Computed values

1. α-Al2O3 [R-3c], Be on Al's site, charge +1, spin 1, about C1 symmetry, nucleus: O with 3 Al at 1.81 to 1.86 Å, 2.63 Å from the atom with the most spin: r2SCAN on HSE06 geometries eQV_zz/h at the ¹⁷O nucleus 2.95 MHz, Voronoi spin population of the atom 0.089 electrons